[HSE] bixbyite In2O3 (Ia-3), Ge on In's site next to Mg on In's site, charge +1, spin 1/2, on the In site with 6 O at a mean 2.18 Å and the In site with 6 O at a mean 2.19 Å, about C1 symmetry, nucleus: In with 5 O at 2.09 to 2.19 Å, 2.6 Å from the atom with the most spin (remark: a lower, rearranged state exists; the isotropic part lacks core polarization): A_iso(¹¹⁵In) = -187 MHz, axial hyperfine parameter b for indium-115 (with A∥ = a + 2b) = 1.42 MHz